Calculated properties

Ca3AuSb (space group P21/m, #11) was studied in r²SCAN+rVV10, where its calculated band-gap energy (incl. SOC) equals 0.00 eV.
Rb4NaCd3F12 (space group Im-3m, #229) was studied in r²SCAN, where its plasma frequency equals 1.09 eV, its √⟨v_F²⟩ equals 1.56 ×10⁵ m/s, its figure of merit ρ_0λ equals 67.3 ×10⁻¹⁶ Ω m² and its degree of spin polarization of the current equals -100 %.
K2AgU3Se8 (space group Cm, #8) was studied in r²SCAN+rVV10, where its band center ε_5f − E_F of occupied U states equals -1.01 eV, its number of 4p electrons per selenium atom in filled states equals 4.5 and its band center ε_4p − E_F of occupied Se states equals -2.47 eV.
Na3AlSb2 (space group Ibam, #72) was studied in r²SCAN+rVV10, where its m_h* along c equals 0.62 m₀, its a-axis hole effective mass equals 0.68 m₀ and its effective mass of holes in the b direction equals 1.6 m₀.
Within r²SCAN, C16 Zr2Ni (space group I4/mcm, #140) is found to have an electronic density of states at the Fermi level N(E_F) of 0.94 per eV per atom.
Ta3VCr7Al (space group P3m1) was studied in r²SCAN, where its average interband ε₂ between 800 and 2500 nm equals 52.
lithium scandate (LiScO2) (space group I41/amd, #141) was studied in r²SCAN, where its electric field gradient V_zz at Li equals 0.22 ×10²¹ V/m², its lithium electric field gradient (EFG) asymmetry parameter equals 0.00, its absolute value of the nuclear quadrupole coupling constant of lithium equals 0.209 MHz, its Li NQR frequency ν_NQR (highest line) equals 0.104 MHz, its electric field gradient V_zz at Sc equals 0.46 ×10²¹ V/m² and its scandium electric field gradient (EFG) asymmetry parameter equals 0.00.
Within r²SCAN, Ca4IrGa (space group C2/c) is found to have a spectral width of the indefinite-permittivity range of 0.00 eV and an average interband ε₂ between 800 and 2500 nm of 38.
Mn5O8 (space group C2/m) was studied in r²SCAN+U, where its 11 component of the elastic stiffness tensor in Voigt notation equals 118 GPa, its 12 component of the elastic stiffness tensor in Voigt notation equals 35.1 GPa, its 13 component of the elastic stiffness tensor in Voigt notation equals 16.9 GPa, its 22 component of the elastic stiffness tensor in Voigt notation equals 338 GPa, its 23 component of the elastic stiffness tensor in Voigt notation equals 57.6 GPa and its 33 component of the elastic stiffness tensor in Voigt notation equals 197 GPa.
Within r²SCAN, Tm2OsB6 (space group Pbam) is found to have a 11 component of the elastic stiffness tensor in Voigt notation of 515 GPa, a 12 component of the elastic stiffness tensor in Voigt notation of 69.4 GPa, a 13 component of the elastic stiffness tensor in Voigt notation of 105 GPa, a 22 component of the elastic stiffness tensor in Voigt notation of 524 GPa, a 23 component of the elastic stiffness tensor in Voigt notation of 95.4 GPa and a 33 component of the elastic stiffness tensor in Voigt notation of 468 GPa.
Y3Ni6Zn5 (space group Immm, #71) was studied in r²SCAN, where its R(450 nm) equals 55 %, its R(550 nm) equals 60 %, its R(633 nm) equals 59 % and its R(650 nm) equals 60 %.
Within r²SCAN+rVV10, Cs4La3CeTe8 (space group R-3m, #166) is found to have a magnitude of the Ce spin magnetic moment with spin-orbit coupling of 1.03 μ_B and a net μ_spin (SOC) of 0.99 μB per formula unit.